Computed values

## amorphous Mg38Al31Si20Na11 oxide
r²SCAN+rVV10 results
remark: a learned potential made the glass
average Z*(Al): 2.56 e
average Z*(Mg): 1.97 e
average Z*(Na): 1.09 e
average Z*(O): -1.73 e
average Z*(Si): 2.93 e

## amorphous SiO2-La2O3-HfO2 (23.5 mol% HfO2 and 17.6 mol% La2O3, balance SiO2)
r²SCAN+rVV10 results
remark: a learned potential made the glass
average Z*(Hf): 4.54 e
average Z*(La): 4.08 e
average Z*(O): -2.05 e
average Z*(Si): 3.32 e

## amorphous Hf90Al5La5 oxynitride with 50% N
r²SCAN+rVV10 results
remark: a learned potential made the glass
average Z*(Al): 2.96 e
average Z*(Hf): 4.81 e
average Z*(La): 4.39 e
average Z*(N): -3.30 e
average Z*(O): -2.73 e

## amorphous aluminum silicon yttrium oxynitride (Si/(Al+Si+Y) = 0.16, Y/(Al+Si+Y) = 0.09, N/(N+O) = 0.39)
r²SCAN+rVV10 results
remark: a learned potential made the glass
average Z*(Al): 2.70 e
average Z*(N): -2.33 e
average Z*(O): -2.02 e
average Z*(Si): 3.05 e
average Z*(Y): 3.66 e

## amorphous Ge0.24Te0.21Se0.55
r²SCAN+rVV10 results
remark: a learned potential made the glass
average Z*(Ge): 2.42 e
average Z*(Se): -1.15 e
average Z*(Te): 0.23 e

## amorphous silicon magnesium boron calcium oxynitride (Mg/(Si+Mg+B+Ca) = 0.27, B/(Si+Mg+B+Ca) = 0.1, Ca/(Si+Mg+B+Ca) = 0.09, N/(N+O) = 0.23)
r²SCAN+rVV10 results
remark: a learned potential made the glass
average Z*(B): 2.03 e
average Z*(Ca): 2.41 e
average Z*(Mg): 2.05 e
average Z*(N): -2.08 e
average Z*(O): -1.80 e
average Z*(Si): 3.11 e

## amorphous Ge–S (33.3 at.% Ge and 66.7 at.% S)
r²SCAN+rVV10 results
remark: a learned potential made the glass
average Z*(Ge): 2.52 e
average Z*(S): -1.26 e

## amorphous Si0.51Mg0.49O1.51
r²SCAN+rVV10 results
remark: a learned potential made the glass
average Z*(Mg): 2.03 e
average Z*(O): -1.69 e
average Z*(Si): 3.05 e

## amorphous Hf0.54Sc0.25La0.21O1.77
r²SCAN+rVV10 results
remark: a learned potential made the glass
average Z*(Hf): 4.91 e
average Z*(La): 4.23 e
average Z*(O): -2.52 e
average Z*(Sc): 3.75 e

## amorphous Si0.24As0.3Te0.26Se0.2
r²SCAN+rVV10 results
remark: a learned potential made the glass
average Z*(As): 0.06 e
average Z*(Se): -1.42 e
average Z*(Si): 1.90 e
average Z*(Te): -0.69 e

## amorphous Si43La24Nb19Bi14 oxide
r²SCAN+rVV10 results
remark: a learned potential made the glass
average Z*(Bi): 3.92 e
average Z*(La): 4.19 e
average Z*(Nb): 5.25 e
average Z*(O): -2.11 e
average Z*(Si): 3.41 e

## amorphous Al0.89Nb0.11O1.61
r²SCAN+rVV10 results
remark: a learned potential made the glass
average Z*(Al): 2.86 e
average Z*(Nb): 5.05 e
average Z*(O): -1.92 e

## amorphous As0.26Te0.33Se0.41
r²SCAN+rVV10 results
remark: a learned potential made the glass
average Z*(As): 1.71 e
average Z*(Se): -1.34 e
average Z*(Te): 0.32 e

## amorphous Si0.71La0.19Sr0.1O1.805
r²SCAN+rVV10 results
remark: a learned potential made the glass
average Z*(La): 3.84 e
average Z*(O): -1.81 e
average Z*(Si): 3.23 e
average Z*(Sr): 2.46 e

## amorphous Si0.39Al0.36B0.25O1.695
r²SCAN+rVV10 results
remark: a learned potential made the glass; the cells have voids
average Z*(Al): 2.69 e
average Z*(B): 2.19 e
average Z*(O): -1.62 e
average Z*(Si): 3.18 e

## amorphous Si93Ti7 oxide
r²SCAN+rVV10 results
remark: a learned potential made the glass; the cells have voids
average Z*(O): -1.64 e
average Z*(Si): 3.26 e
average Z*(Ti): 3.54 e